Crystal, Symmetry, System, Functional, Remark, Result, experimental value
Tb2CdTe4, Fd-3m, -, r²SCAN+rVV10, -, bulk modulus B 47 GPa, -
MgCd2BeS4, C2221, (332) surface, DFT (r2SCAN), -, surface energy 0.5 J m-2, -
zinc hydroxyfluoride (Zn(OH)F), Pnma, -, hybrid DFT (HSE06), -, formation enthalpy -1.8 eV per atom, -
TiGeTe, P4/nmm, -, DFT (r2SCAN), -, net spin moment 0.0 Bohr magnetons per atom, -
Te2S3O13, C2, -, r²SCAN+rVV10, -, net spin moment 0.0 Bohr magnetons per atom, -
La2Th2UO10, R-3m, (01-15) surface, DFT (r2SCAN), -, valence band maximum below the vacuum level 5.9 eV, -
silicon diselenide (SiSe2), Ibam, (100) slab, DFT (r2SCAN), -, surface energy 0.0 J m-2, -
Ca3SbN, P63/mmc, (10-10) surface, DFT (r2SCAN), -, surface energy 1.0 J m-2, -
rock-salt silver iodide(331) surface, -, another cut, r²SCAN+rVV10, -, surface energy 0.4 J m-2, -
Mg4ZrS5, P6_3/mmc, -, DFT (r2SCAN), -, bulk modulus B 90 GPa, -
Al4AsP3, P63mc, Si on P's site, "r²SCAN+rVV10, against HSE06's band edges", -, "donor level below the CBM 2.28 eV; acceptor energy level EA measured from the top of the valence band 0.66 eV; deepest defect transition level, from the nearer of the VBM and CBM 0.66 eV; E_peak of the acceptor emission 1.59 eV; classical carrier capture barrier ΔEb 3.18 eV", -
Cs7Fe8Ge15O44(AsO4), P1, -, r²SCAN+U, -, net spin moment 0.0 Bohr magnetons per atom, -
Sr6PbGeO2(10-14) surface, R32, -, DFT (r2SCAN), "on (10−14), N next to Sr, H to O and Sr", dissociation barrier of adsorbed NH3 (r2SCAN) 0.11 eV; ETS for NH3 dissociation in r2SCAN -0.57 eV, -
inverse Heusler Mn2CoSi, -, -, DFT (r2SCAN), -, G 116 GPa; Young's modulus E 283 GPa, -
K2Y2PtTiO8, P21, -, DFT (PBEsol), -, mass per unit volume 5.49 g/cm3; energy relative to the most stable decomposition products 83 meV/atom, -
lithium zirconate (Li2ZrO3), C2/c, -, DFT (r2SCAN), -, formation enthalpy -2.9 eV per atom, -
Cu3Al, Pmmn, -, DFT (r2SCAN), -, bulk modulus B 152 GPa, -
NaTl7U2O10, P1, -, r²SCANh, -, mass per unit volume 8.97 g/cm3, -
KNiO, Fmmm, -, DFT (r2SCAN), -, formation enthalpy -1.0 eV per atom, -
lithium aluminate (LiAlO2), Fd-3m, -, DFT (r2SCAN), -, formation enthalpy -3.0 eV per atom, LiAlO2 (phase not stated): formation enthalpy = -1188.7 kJ/mol (298 K)
CsNiPd3Te2, Amm2, -, DFT (r2SCAN), -, bulk modulus B 37 GPa, -
CuMg30AlTi8N32, P1, -, r²SCANh, -, volume per atom 12 A^3/atom, -
LiRa2PO2N2(010) surface, Cmc2_1, -, band alignment in G0W0 (on r²SCAN's bands), -, quasiparticle ionisation energy (IE) from G_0W_0 2.67 eV; G0W0 electron affinity -1.64 eV, -
Ba4PbO6, R-3c, -, hybrid DFT (HSE06), -, calculated direct gap Eg^dir 3.26 eV; bandgap calculated with spin–orbit coupling (SOC) 3.27 eV, -